HSE gives a Ni interstitial (Ni_i) in ordered AlSb0.75As0.25 (space group P-43m, No. 215) (ordered alloy) a distance from the Ni atom to its nearest neighbour, Al (charge +1) of 2.73 Å and a distance from the Ni atom to its nearest neighbour, As (charge 0) of 2.44 Å.